DFT results

Q: What does harmonic transition-state theory on rev-vdW-DF2 give for the bond scission of adsorbed CH₃CH₂CH₂CH₂ that gives CH₃CH₂CHCH₂* and H* on ruthenium (101̄5) (remark: this method missed its lab check on barriers)?
A: The base-10 logarithm of the forward reaction rate constant in s⁻¹ at 200 °C is 13.0, the base-10 logarithm of the forward reaction rate constant in s⁻¹ at 300 °C is 13.1, the base-10 logarithm of the forward reaction rate constant in s⁻¹ at 400 °C is 13.1 and the common logarithm of the rate constant of the back reaction in s⁻¹ per site, at 300 °C and unit coverages is 6.8.

Task: estimate the harmonic transition-state theory on optB88-vdW//rev-vdW-DF2 result for the bond scission of adsorbed SiH₂Cl that gives SiH₂* and Cl* on copper (111) (remark: the same calculation in rev-vdW-DF2 missed its lab check on barriers).
Answer: base-10 logarithm of the forward reaction rate constant in s⁻¹ at 200 °C 8.9, base-10 logarithm of the forward reaction rate constant in s⁻¹ at 300 °C 9.5, base-10 logarithm of the forward reaction rate constant in s⁻¹ at 400 °C 10.0 and common logarithm of the rate constant of the back reaction in s⁻¹ per site, at 300 °C and unit coverages 10.4

Q: What does harmonic transition-state theory on RPBE//rev-vdW-DF2 give for the reaction Mo(CH3C(CH2)(CH3)N)((CH3)3CN)(N(CH3)2)2* → Mo((CH3)3CN)(N(CH3)2)2* + CH3C(CH2)(CH3)N* on Si-terminated tetragonal MoSi2(112) (remark: the barrier may be far too high, as the path may not begin at the reactant's lowest pose)?
A: The base-10 logarithm of the forward reaction rate constant in s⁻¹ at 200 °C is -9.7, the base-10 logarithm of the forward reaction rate constant in s⁻¹ at 300 °C is -5.9 and the base-10 logarithm of the forward reaction rate constant in s⁻¹ at 400 °C is -3.2.

Task: estimate the harmonic transition-state theory on r2SCAN+rVV10//rev-vdW-DF2 result for the elementary step HCOOH* → CHOH* + O* on O-covered Mo(110) with 6.2 preadsorbed O atoms per nm² (1.12 nm² of surface per periodic cell) (remark: the same calculation in rev-vdW-DF2 missed its lab check on clean surfaces' barriers; the layer rearranges into a higher form than its reference, and a lower one may exist; the barrier may be too high, as the path starts above the reactants' lowest state).
Answer: base-10 logarithm of the forward reaction rate constant in s⁻¹ at 200 °C 9.2, base-10 logarithm of the forward reaction rate constant in s⁻¹ at 300 °C 9.9 and base-10 logarithm of the forward reaction rate constant in s⁻¹ at 400 °C 10.4

Q: What does harmonic transition-state theory on r2SCAN+rVV10//rev-vdW-DF2 give for *CH₃Cl → *CH₃ + *Cl on the Al/Rh-terminated RhAl(110) facet (remark: the same calculation in rev-vdW-DF2 missed its lab check on barriers)?
A: The base-10 logarithm of the forward reaction rate constant in s⁻¹ at 200 °C is 7.0, the base-10 logarithm of the forward reaction rate constant in s⁻¹ at 300 °C is 8.2, the base-10 logarithm of the forward reaction rate constant in s⁻¹ at 400 °C is 9.0, the common logarithm of the rate constant of the back reaction in s⁻¹ per site, at 300 °C and unit coverages is -3.2 and the log10 of the reactive sticking probability at 300 °C is -2.0.

Q: What does harmonic transition-state theory on RPBE//rev-vdW-DF2 give for the reaction CH3N(CH3)CH2CHN(CH3)CH3* → CH3N(CH3)CH2CH* + N(CH3)2* on Si-terminated CoSi2(111)?
A: The base-10 logarithm of the forward reaction rate constant in s⁻¹ at 200 °C is 8.9, the base-10 logarithm of the forward reaction rate constant in s⁻¹ at 300 °C is 9.8, the base-10 logarithm of the forward reaction rate constant in s⁻¹ at 400 °C is 10.4 and the common logarithm of the rate constant of the back reaction in s⁻¹ per site, at 300 °C and unit coverages is -0.5.

Task: estimate the harmonic transition-state theory on rev-vdW-DF2 result for the reaction cyclo[C(CH3)N(CH3)SiN(CH3)]* → SiN(C(CH3)(NCH3))(CH3)* on Ir(111) (remark: this method missed its lab check on barriers).
Answer: base-10 logarithm of the forward reaction rate constant in s⁻¹ at 200 °C 6.8, base-10 logarithm of the forward reaction rate constant in s⁻¹ at 300 °C 7.9, base-10 logarithm of the forward reaction rate constant in s⁻¹ at 400 °C 8.6 and log10(k_−1/s⁻¹), reverse step, T = 300 °C 6.4

Task: estimate the harmonic transition-state theory on optB88-vdW//rev-vdW-DF2 result for dissociative splitting of N₂(ads) to 2 N(ads) over Al-terminated Al₃Ti (110) (remark: the same calculation in rev-vdW-DF2 missed its lab check on barriers).
Answer: base-10 logarithm of the forward reaction rate constant in s⁻¹ at 200 °C 10.9, base-10 logarithm of the forward reaction rate constant in s⁻¹ at 300 °C 11.3, base-10 logarithm of the forward reaction rate constant in s⁻¹ at 400 °C 11.6, common logarithm of the rate constant of the back reaction in s⁻¹ per site, at 300 °C and unit coverages -7.3 and log10 of the reactive sticking probability at 300 °C 0.0

Task: estimate the harmonic transition-state theory on rev-vdW-DF2 result for the reaction AlH(Cp)* → AlH* + (Cp)* on Al-terminated γ-TiAl(110) (remark: this method missed its lab check on barriers).
Answer: base-10 logarithm of the forward reaction rate constant in s⁻¹ at 200 °C 7.6, base-10 logarithm of the forward reaction rate constant in s⁻¹ at 300 °C 8.5, base-10 logarithm of the forward reaction rate constant in s⁻¹ at 400 °C 9.1 and common logarithm of the rate constant of the back reaction in s⁻¹ per site, at 300 °C and unit coverages 9.8

Task: estimate the harmonic transition-state theory on optB88-vdW//rev-vdW-DF2 result for surface decomposition of CH₃CH₂CHC* to CH₃CHCHC* + H* on the Al termination of θ-CuAl₂(001) (remark: the same calculation in rev-vdW-DF2 missed its lab check on barriers).
Answer: base-10 logarithm of the forward reaction rate constant in s⁻¹ at 200 °C 5.0, base-10 logarithm of the forward reaction rate constant in s⁻¹ at 300 °C 6.3, base-10 logarithm of the forward reaction rate constant in s⁻¹ at 400 °C 7.3 and common logarithm of the rate constant of the back reaction in s⁻¹ per site, at 300 °C and unit coverages 6.6

Task: estimate the harmonic transition-state theory on rev-vdW-DF2 result for the reaction CH3NH2* → CH2NH2* + H* on Ni/Si-terminated NiSi(111) (remark: this method missed its lab check on barriers; a much lower path may exist).
Answer: base-10 logarithm of the forward reaction rate constant in s⁻¹ at 200 °C -3.2, base-10 logarithm of the forward reaction rate constant in s⁻¹ at 300 °C -0.3, base-10 logarithm of the forward reaction rate constant in s⁻¹ at 400 °C 1.9, common logarithm of the rate constant of the back reaction in s⁻¹ per site, at 300 °C and unit coverages -2.2 and log10 of the reactive sticking probability at 300 °C -4.9

Q: What does harmonic transition-state theory on RPBE//rev-vdW-DF2 give for SiH₂F₂* dissociation to SiH₂F* and F* on C54-phase TiSi₂(131) with mixed Si/Ti termination (indexed with a < b < c)?
A: The base-10 logarithm of the forward reaction rate constant in s⁻¹ at 200 °C is 10.5, the base-10 logarithm of the forward reaction rate constant in s⁻¹ at 300 °C is 10.9, the base-10 logarithm of the forward reaction rate constant in s⁻¹ at 400 °C is 11.1, the common logarithm of the rate constant of the back reaction in s⁻¹ per site, at 300 °C and unit coverages is 1.5 and the log10 of the reactive sticking probability at 300 °C is -1.3.

Task: estimate the harmonic transition-state theory on r2SCAN+rVV10//rev-vdW-DF2 result for the reaction AlH(EtCp)* → AlH* + (EtCp)* on Al/Ni-terminated NiAl(110) (remark: the same calculation in rev-vdW-DF2 missed its lab check on barriers).
Answer: base-10 logarithm of the forward reaction rate constant in s⁻¹ at 200 °C -5.1, base-10 logarithm of the forward reaction rate constant in s⁻¹ at 300 °C -1.8, base-10 logarithm of the forward reaction rate constant in s⁻¹ at 400 °C 0.4 and common logarithm of the rate constant of the back reaction in s⁻¹ per site, at 300 °C and unit coverages 0.6

Task: estimate the harmonic transition-state theory on rev-vdW-DF2 result for the reaction Rh(MeCp)(chd)* → Rh(chd)* + (MeCp)* on Rh(211) (chd: 1,3-cyclohexadiene) (remark: this method missed its lab check on barriers; no saddle, as the path falls straight to the products).
Answer: base-10 logarithm of the forward reaction rate constant in s⁻¹ at 200 °C 12.2, base-10 logarithm of the forward reaction rate constant in s⁻¹ at 300 °C 12.4, base-10 logarithm of the forward reaction rate constant in s⁻¹ at 400 °C 12.5, common logarithm of the rate constant of the back reaction in s⁻¹ per site, at 300 °C and unit coverages -5.3 and log10 of the reactive sticking probability at 300 °C 0.0

Task: estimate the harmonic transition-state theory on optB88-vdW//rev-vdW-DF2 result for decomposition of adsorbed Ti(NH)F₂ to adsorbed TiF₂ and adsorbed NH on N/Ti-terminated TiN(100) (remark: the same calculation in rev-vdW-DF2 missed its lab check on barriers; the barrier may be too low, as DFT didn't follow the whole path).
Answer: base-10 logarithm of the forward reaction rate constant in s⁻¹ at 200 °C -13.4, base-10 logarithm of the forward reaction rate constant in s⁻¹ at 300 °C -9.0, base-10 logarithm of the forward reaction rate constant in s⁻¹ at 400 °C -5.8 and common logarithm of the rate constant of the back reaction in s⁻¹ per site, at 300 °C and unit coverages 5.7

Task: estimate the harmonic transition-state theory on RPBE//rev-vdW-DF2 result for the elementary step *Al(N(CH₃)₂)2 → *Al(N(CH₃)₂) + *N(CH₃)₂ over the Al–Co-terminated CoAl (110) facet.
Answer: base-10 logarithm of the forward reaction rate constant in s⁻¹ at 200 °C 8.6, base-10 logarithm of the forward reaction rate constant in s⁻¹ at 300 °C 9.5, base-10 logarithm of the forward reaction rate constant in s⁻¹ at 400 °C 10.1 and common logarithm of the rate constant of the back reaction in s⁻¹ per site, at 300 °C and unit coverages 8.0

Q: What does harmonic transition-state theory on r2SCAN+rVV10//rev-vdW-DF2 give for the elementary step CH₂C(CH₂)NCCHN* → CH₂C(CH₂)NC* + HCN* on Ni-terminated δ-phase Ni₂Si(100) (b < a < c setting) (remark: the same calculation in rev-vdW-DF2 missed its lab check on barriers)?
A: The base-10 logarithm of the forward reaction rate constant in s⁻¹ at 200 °C is 2.0, the base-10 logarithm of the forward reaction rate constant in s⁻¹ at 300 °C is 4.1, the base-10 logarithm of the forward reaction rate constant in s⁻¹ at 400 °C is 5.6 and the common logarithm of the rate constant of the back reaction in s⁻¹ per site, at 300 °C and unit coverages is 3.5.

Task: estimate the harmonic transition-state theory on r2SCAN+rVV10//rev-vdW-DF2 result for the reaction Al(N(CH3)2)3* + ScI3* → Al(N(CH3)2)3I* + ScI2* on Al/Sc-terminated Al3Sc(111) (remark: the same calculation in rev-vdW-DF2 missed its lab check on barriers).
Answer: log10 of the forward reaction rate per site in s⁻¹ at unit coverages and 200 °C -1.8, log10 of the forward reaction rate per site in s⁻¹ at unit coverages and 300 °C 0.6, log10 of the forward reaction rate per site in s⁻¹ at unit coverages and 400 °C 2.2 and common logarithm of the rate constant of the back reaction in s⁻¹ per site, at 300 °C and unit coverages 12.0

Q: What does harmonic transition-state theory on RPBE//rev-vdW-DF2 give for dissociative splitting of B2(ads) to 2 B(ads) over Si-terminated NbSi₂ (101̄2) (remark: the surface itself rearranges; a lower path, on which other bonds change too, may exist)?
A: The base-10 logarithm of the forward reaction rate constant in s⁻¹ at 200 °C is 3.6, the base-10 logarithm of the forward reaction rate constant in s⁻¹ at 300 °C is 5.3, the base-10 logarithm of the forward reaction rate constant in s⁻¹ at 400 °C is 6.5 and the common logarithm of the rate constant of the back reaction in s⁻¹ per site, at 300 °C and unit coverages is -1.2.

Q: What does harmonic transition-state theory on RPBE//rev-vdW-DF2 give for the elementary step Rh(CH₂CHCH₂)(CO)₂* → Rh(CH₂CCH₂)(CO)₂* + H* on the Si-terminated (011) surface of MnP-type RhSi (axes b < a < c) (remark: the barrier may be too low, as DFT didn't follow the whole path)?
A: The base-10 logarithm of the forward reaction rate constant in s⁻¹ at 200 °C is -3.0, the base-10 logarithm of the forward reaction rate constant in s⁻¹ at 300 °C is 0.0, the base-10 logarithm of the forward reaction rate constant in s⁻¹ at 400 °C is 2.1, the common logarithm of the rate constant of the back reaction in s⁻¹ per site, at 300 °C and unit coverages is -2.3 and the log10 of the reactive sticking probability at 300 °C is -11.0.

Task: estimate the harmonic transition-state theory on rev-vdW-DF2 result for SiH(CH₃)₃* → SiH(CH₃)₂* + CH₃* on Co(0001) (remark: this method missed its lab check on barriers; it probably has a faster way to split).
Answer: base-10 logarithm of the forward reaction rate constant in s⁻¹ at 200 °C -1.7, base-10 logarithm of the forward reaction rate constant in s⁻¹ at 300 °C 0.5, base-10 logarithm of the forward reaction rate constant in s⁻¹ at 400 °C 2.0, common logarithm of the rate constant of the back reaction in s⁻¹ per site, at 300 °C and unit coverages -8.1 and log10 of the reactive sticking probability at 300 °C -11.4

Task: estimate the harmonic transition-state theory on rev-vdW-DF2 result for SiI₃CH₂CHCH₂* ⟶ SiI₂CH₂CHCH₂* + I* at the Si-terminated (011) facet of PtSi (lattice constants b < a < c) (remark: this method missed its lab check on barriers; the barrier may be too low, as DFT didn't follow the whole path).
Answer: base-10 logarithm of the forward reaction rate constant in s⁻¹ at 200 °C 9.2, base-10 logarithm of the forward reaction rate constant in s⁻¹ at 300 °C 9.8, base-10 logarithm of the forward reaction rate constant in s⁻¹ at 400 °C 10.2, common logarithm of the rate constant of the back reaction in s⁻¹ per site, at 300 °C and unit coverages -2.9 and log10 of the reactive sticking probability at 300 °C 0.0

Q: What does harmonic transition-state theory on RPBE//rev-vdW-DF2 give for the surface step from the adsorbed cyclopentadienyl ring to the CHCHCHCHCH adsorbate on tungsten (110)?
A: The base-10 logarithm of the forward reaction rate constant in s⁻¹ at 200 °C is 8.0, the base-10 logarithm of the forward reaction rate constant in s⁻¹ at 300 °C is 8.8, the base-10 logarithm of the forward reaction rate constant in s⁻¹ at 400 °C is 9.4 and the log10(k_−1/s⁻¹), reverse step, T = 300 °C is 2.9.

Q: What does harmonic transition-state theory on rev-vdW-DF2 give for the reaction Pt(CH3)* + H* → Pt* + CH4* on Pt(111) (remark: this method missed its lab check on barriers; the saddle is only one stage's, and another may be higher; DFT didn't follow the whole path)?
A: The log10 of the forward reaction rate per site in s⁻¹ at unit coverages and 200 °C is 7.8, the log10 of the forward reaction rate per site in s⁻¹ at unit coverages and 300 °C is 8.8, the log10 of the forward reaction rate per site in s⁻¹ at unit coverages and 400 °C is 9.5 and the common logarithm of the rate constant of the back reaction in s⁻¹ per site, at 300 °C and unit coverages is 11.2.